crystal, system, functional, remark, decadic logarithm of the uptake rate ratio r(Mo(110))/r(SiO2) at 250 °C, decadic logarithm of the uptake rate ratio r(Mo(110))/r(SiO2) at 400 °C, decadic logarithm of the uptake rate ratio r(Mo(110))/r(SiO2) at 550 °C
bare Mo(110) vs. a-SiO2 (4.1 OH/nm²), "initial uptake of MoCl5 after the inhibitor hexafluoroacetylacetone (enol) (100 Pa; a layer with a one-molecule gap in each cell wherever it stays), precursor at 10 Pa", transition-state theory on r²SCAN+rVV10 (no better than guessing on published processes), "this method missed its lab check on sticking probabilities; first steps on ideal surfaces, not a film's selectivity; one patch of a glass that a learned potential made; the slab has a lower form; this approach missed its lab check on selectivity; uptake on Mo(110) may be too high; uptake on SiO2 may be too low", 1.0, 1.8, 2.2